Computed values

Formula  Space group  Case  Method  Result
BiIn₂Se₄  Imma  Pb_In (6-fold site), 1 out of 8  DFT (LDA)  mean density of states in a window of roughly ±0.4 eV centred on E_F 0.197 states/eV per atom
Ti7V3Si6  P-62m  -  DFT (LDA)  mean density of states in a window of roughly ±0.4 eV centred on E_F 0.884 states/eV per atom; DOS spin polarization near E_F 6.13 %; largest atomic spin magnetic moment 0.563 μ_B
RhNbTaTi  P4mm  -  DFT-r2SCAN  mean density of states in a window of roughly ±0.4 eV centred on E_F 0.757 states/eV per atom
ScPt2Zn3  P6/mmm  -  DFT-PBEsol  mean density of states in a window of roughly ±0.4 eV centred on E_F 0.486 states/eV per atom